Compound & System & Method & Remark & Initial-state O 1s binding-energy shift (relative to its element's mean in the defect-free film) [eV] & Initial-state O 1s binding-energy shift (relative to the same atom without the defect) [eV] \\
\hline
low-density amorphous structure of InGaZnO$_{4}$ at 5.53 grams per cubic centimetre & O atom (bonded to 1 In, 1 Ga and 1 Zn; 3.76 Å from the defect) at interstitial H (charge +1; as a hydroxyl; nearest metals Ga at 2.4 Å, In at 2.7 Å, Ga at 2.8 Å, Zn at 2.9 Å and Ga at 2.9 Å) & DFT (r2SCAN) & not checked against measurements; a learned potential made the glass; without the cell's charged background, about 0.2 eV higher per unit of positive charge; with the core hole its sign may differ & -0.35 & 0.03 \\